Simulation summary

We ran PBE on SnPbSTe (R3m) and found that its lattice constant a is 4.387 Å and its length of lattice vector c is 22.09 Å.
We ran PBEsol on the (11-20) surface of TiNiSi4 (R-3m) (5.5 Å film) and found that its mean nearest-neighbour distance is 2.324 Å, its film thickness measured between the outermost atomic centers is 3.765 Å and its smallest interatomic separation is 2.255 Å.